DFT results

Calculations on the reaction MoCl5 → MoCl4* + Cl* at a full inhibitor layer of pivalic acid (bound by tBuCOOH + OH* → C5H9O2* + H2O; 3.6 per nm²) on amorphous Al$_{2}$O$_{3}$ with 7.2 OH/nm² (in-plane cell area 1.11 nm², pressure of the gas 10 Pa) with transition-state theory on rev-vdW-DF2//r2SCAN+rVV10 (remark: not checked against measurements; from a constrained structure, not a true saddle; one patch of a glass that a learned potential made; the final products' energy is unknown; the slab has a lower form; with estimated vibrations) yield a log10 of the net rate per site in s⁻¹ at 250 °C, ignoring competing reactions of -35.8, a log10 of the net rate per site in s⁻¹ at 400 °C, ignoring competing reactions of -28.4 and a log10 of the net rate per site in s⁻¹ at 550 °C, ignoring competing reactions of -23.6.
Calculations on the reaction [C2F3O2]* + HfCp(NMe2)3 → NMe2* + [C2F3O2]Hf(C5H5)(NMe2)2* (HfCp(NMe2)3 = (cyclopentadienyl)tris(dimethylamido)hafnium) at a full inhibitor layer of CF3COOH (bound by CF3COOH → C2O2F3* + ½ H2; 6.3 per nm²) on clean Ru(0001) (in-plane cell area 1.57 nm², pressure of the gas 10 Pa) with transition-state theory on rev-vdW-DF2//r2SCAN+rVV10 (remark: not checked against measurements; a surface atom is drawn up, over an unknown barrier; from a constrained structure, not a true saddle; its electronic state is in doubt; the adsorbed precursor is ionized, so this holds only at about one per cell; the final products' energy is unknown; with estimated vibrations) yield a log10 of the net rate per site in s⁻¹ at 150 °C, ignoring competing reactions of -101.0, a log10 of the net rate per site in s⁻¹ at 250 °C, ignoring competing reactions of -83.0 and a log10 of the net rate per site in s⁻¹ at 350 °C, ignoring competing reactions of -70.8.
Calculations on the reaction N-H* + AlHMe2 → N-AlMe2* + H2 (AlHMe2 = hydridodimethylaluminium) on amorphous Si$_{3}$N$_{4}$ with 4.3×10¹⁴ cm⁻² NH$_{2}$ and 4.3×10¹⁴ cm⁻² NH (in-plane cell area 1.16 nm², pressure of the gas 10 Pa) with transition-state theory on ωB97M-V//r2SCAN+rVV10 (remark: r2SCAN+rVV10 missed its lab check on sticking probabilities; a higher saddle may lie on the way; its edge-sharing tetrahedra may be unusually reactive; one patch of a glass that a learned potential made; the slab has a lower form) yield a log10 of the net rate per site in s⁻¹ at 150 °C, ignoring competing reactions of 2.8, a log10 of the net rate per site in s⁻¹ at 250 °C, ignoring competing reactions of 4.3, a log10 of the net rate per site in s⁻¹ at 350 °C, ignoring competing reactions of 4.4 and a log10 of the net rate per site in s⁻¹ at 450 °C, ignoring competing reactions of 4.3.
With transition-state theory on r2SCAN+rVV10, we obtain for the reaction O-H* + HfI4 → O-HfI3* + HI at a full inhibitor layer of (dimethylamino)trimethylsilane (bound by SiMe3(NMe2) + H* → SiC3H9* + C2H7N; 2.8 per nm²), less one molecule per cell, on amorphous SiO$_{2}$ with 4.1 OH/nm² (in-plane cell area 1.45 nm², pressure of the gas 10 Pa) (remark: not checked against measurements; one patch of a glass that a learned potential made; the slab has a lower form; with estimated vibrations) a log10 of the net rate per site in s⁻¹ at 150 °C, ignoring competing reactions of -0.3, a log10 of the net rate per site in s⁻¹ at 250 °C, ignoring competing reactions of -0.5 and a log10 of the net rate per site in s⁻¹ at 350 °C, ignoring competing reactions of -0.6.
With transition-state theory on rev-vdW-DF2//r2SCAN+rVV10, we obtain for the reaction [C4H10O3P]H* + HfCp(NMe2)3 → [C4H10O3P]Hf(C5H5)(NMe2)2* + HNMe2 (HfCp(NMe2)3 = (cyclopentadienyl)tris(dimethylamido)hafnium) at a full inhibitor layer of butylphosphonic acid (bound by BuPO3H2 → PC4H10O3* + ½ H2; 5.4 per nm²), less one molecule per cell, on bare W(110) (1.48 nm² cell, gas at 10 Pa) (remark: not checked against measurements; a higher saddle may lie on the way; a product has no bond to the surface, and might desorb; an unconfirmed saddle; the reference layer relaxed to a lower form; the separated products may be too high; with estimated vibrations) a log10 of the net rate per site in s⁻¹ at 150 °C, ignoring competing reactions of -18.6, a log10 of the net rate per site in s⁻¹ at 250 °C, ignoring competing reactions of -16.4 and a log10 of the net rate per site in s⁻¹ at 350 °C, ignoring competing reactions of -14.9.
With transition-state theory on rev-vdW-DF2//r2SCAN+rVV10, we obtain for the reaction Mo(CO)6 → Mo(CO)5* + CO* (with further changes of bonds) on bare C54-TiSi2(001) (1.57 nm² cell, gas at 10 Pa) (remark: this method missed its lab check on sticking probabilities; includes a rearrangement of the surface; other bonds change too; the adsorbed molecule has a nearly broken bond; the product can fall back, so it assumes a further step that takes 1 s; the slab has a lower form) a log10 of the net rate per site in s⁻¹ at 150 °C, ignoring competing reactions of 3.3, a log10 of the net rate per site in s⁻¹ at 250 °C, ignoring competing reactions of 2.5, a log10 of the net rate per site in s⁻¹ at 350 °C, ignoring competing reactions of 1.9 and a log10 of the net rate per site in s⁻¹ at 450 °C, ignoring competing reactions of 1.5.
With transition-state theory on optB88-vdW//r2SCAN+rVV10, we obtain for the reaction O-H* + HfCpCl3 → O-Hf(C5H5)Cl2* + HCl (HfCpCl3 = trichloro(cyclopentadienyl)hafnium) on TiN(111), with a full layer of O in the places of the next N, and H on one O in three (0.93 nm² cell, gas at 10 Pa) (remark: r2SCAN+rVV10 missed its lab check on sticking probabilities; a lower path may exist; other bonds change too) a log10 of the net rate per site in s⁻¹ at 150 °C, ignoring competing reactions of 0.8, a log10 of the net rate per site in s⁻¹ at 250 °C, ignoring competing reactions of 0.2, a log10 of the net rate per site in s⁻¹ at 350 °C, ignoring competing reactions of -0.2 and a log10 of the net rate per site in s⁻¹ at 450 °C, ignoring competing reactions of -0.4.
Calculations on the reaction O-H* + HfCp(NMe2)3 → O-Hf(C5H5)(NMe2)2* + HNMe2 (HfCp(NMe2)3 = (cyclopentadienyl)tris(dimethylamido)hafnium) at a full inhibitor layer of acetylacetone (enol) (bound by Hacac + OH* → C5H7O2* + H2O; 3.3 per nm²), less one molecule per cell, on amorphous HfO$_{2}$ with 6.7 OH/nm² (in-plane cell area 1.19 nm², pressure of the gas 10 Pa) with transition-state theory on ωB97M-V//r2SCAN+rVV10 (remark: not checked against measurements; a surface atom is drawn up, over an unknown barrier; an unconfirmed saddle; one patch of a glass that a learned potential made; with estimated vibrations) yield a log10 of the net rate per site in s⁻¹ at 150 °C, ignoring competing reactions of -14.6, a log10 of the net rate per site in s⁻¹ at 250 °C, ignoring competing reactions of -12.7 and a log10 of the net rate per site in s⁻¹ at 350 °C, ignoring competing reactions of -11.4.